Simulation summary

Formula  Space group  Case  Functional  Result
L12 Fe₃Pt  Pm3̄m, No. 221  -  EAM (force field)  lowest zone-center optical phonon frequency (negative if imaginary) 144.6 cm⁻¹
rhombohedral BInSb₂  R3m, No. 160  -  DFT (LDA)  lowest zone-center optical phonon frequency (negative if imaginary) 40.70 cm⁻¹
orthorhombic GaInPSb  Pmm2, No. 25  biaxially strained by -2.4% in the (001) plane, cell otherwise fixed  DFT (PBE)  lowest zone-center optical phonon frequency (negative if imaginary) 42.07 cm⁻¹
orthorhombic ordered Mg₀.₇₅Zn₀.₂₅O  Cmmm, No. 65  -1.6% axial strain in the [010] direction  DFT (PBE)  lowest zone-center optical phonon frequency (negative if imaginary) 143.4 cm⁻¹
orthorhombic NiPd₃Si₈  Cmmm, No. 65  -  SevenNet-l3i5 (machine-learned potential)  lowest zone-center optical phonon frequency (negative if imaginary) 39.07 cm⁻¹
tetragonal GeMgO₂  P4/nmm, No. 129  -  rVV10  lowest zone-center optical phonon frequency (negative if imaginary) -133.7 cm⁻¹
trigonal ordered Mg₀.₅Zn₀.₅O  P3m1, No. 156  -  DFT (PBE)  lowest zone-center optical phonon frequency (negative if imaginary) 129.8 cm⁻¹; average electronic part of the relative permittivity 3.765; zero-frequency electronic refractive index (directional average) 1.940
Ca2AuN  Fm-3m  -  LAK  lowest zone-center optical phonon frequency (negative if imaginary) -148.9 cm⁻¹
orthorhombic CuGaSeTe  I2₁2₁2₁, No. 24  biaxially strained by +1% in the (001) plane  DFT (LDA)  lowest zone-center optical phonon frequency (negative if imaginary) 59.37 cm⁻¹
trigonal Cu₂GaInO₄  P3̄m1, No. 164  biaxially strained by +2.4% in the (0001) plane, cell otherwise fixed  DFT (PBE)  lowest zone-center optical phonon frequency (negative if imaginary) 46.27 cm⁻¹
orthorhombic CSiTi₂  Pmmn, No. 59  -  PET-OMat-S (machine-learned potential)  lowest zone-center optical phonon frequency (negative if imaginary) -131.3 cm⁻¹
rhombohedral Al₄IrNiRu₂  R3̄m, No. 166  -  PET-OMat-S (machine-learned potential)  lowest zone-center optical phonon frequency (negative if imaginary) 142.9 cm⁻¹
tetragonal BGaP₂  P4̄m2, No. 115  -  DFT (r2SCAN)  lowest zone-center optical phonon frequency (negative if imaginary) 180.0 cm⁻¹
trigonal BIn₃N₄  P3m1, No. 156  -  GFN1-xTB (tight binding)  lowest zone-center optical phonon frequency (negative if imaginary) -324.9 cm⁻¹
Rb2BiNbO6  Fm-3m  -  DFT (PBEsol)  lowest zone-center optical phonon frequency (negative if imaginary) 127.6 cm⁻¹
trigonal HfS₇SeSn₃  P3m1, No. 156  -  PET-MAD-S 1.6+D3(BJ) (machine-learned potential)  lowest zone-center optical phonon frequency (negative if imaginary) 14.68 cm⁻¹
hexagonal C₂MoSi  P6₃mc, No. 186  -  PET-OMat-S (machine-learned potential)  lowest zone-center optical phonon frequency (negative if imaginary) 73.09 cm⁻¹
hexagonal BaClH  P6₃/mmc, No. 194  lattice parameters set to SrHCl values  PET-OMAD-S (machine-learned potential)  lowest zone-center optical phonon frequency (negative if imaginary) -50.18 cm⁻¹
InAlPSb  R3m  -2% biaxial strain in the (0001) plane  SevenNet-l3i5 (machine-learned potential)  lowest zone-center optical phonon frequency (negative if imaginary) 62.49 cm⁻¹
CdSiSb2  P4/mmm  -  DFT (PBEsol)  lowest zone-center optical phonon frequency (negative if imaginary) 46.68 cm⁻¹
hexagonal NbP  P6̄m2, No. 187  biaxially strained by -1.5% in the (101̄0) plane  PET-OMAD-S (machine-learned potential)  lowest zone-center optical phonon frequency (negative if imaginary) 373.5 cm⁻¹
orthorhombic CdHgPb₃Se₅  Imm2, No. 44  -  PET-MAD-S 1.6 (machine-learned potential)  lowest zone-center optical phonon frequency (negative if imaginary) -37.78 cm⁻¹
L10 PdPt  -  biaxially strained by -0.75% in the (001) plane  EAM (force field)  lowest zone-center optical phonon frequency (negative if imaginary) 122.0 cm⁻¹
rhombohedral C₂SiTi  R3m, No. 160  -  PET-MAD-S 1.6 (machine-learned potential)  lowest zone-center optical phonon frequency (negative if imaginary) 198.5 cm⁻¹